Q: What does DFT-HSE06 give for InLuO₃ (P6₃cm, no. 185)?
A: The min[E_CB2(k) − E_CB1(k)] for k near the CBM (HSE06, up to 5 eV) is 1.05 eV.

Q: What does DFT-HSE06 give for MoMg₃N₄ (Pmn2₁, no. 31)?
A: The min[E_CB2(k) − E_CB1(k)] for k near the CBM (HSE06, up to 5 eV) is 0.01 eV.

Task: estimate the DFT-HSE06 result for VZn₂N₃ (Cmc2₁, no. 36).
Answer: min[E_CB2(k) − E_CB1(k)] for k near the CBM (HSE06, up to 5 eV) 0.56 eV

Task: estimate the DFT-HSE06 result for Ge2N3H (Cmc21).
Answer: min[E_CB2(k) − E_CB1(k)] for k near the CBM (HSE06, up to 5 eV) 1.78 eV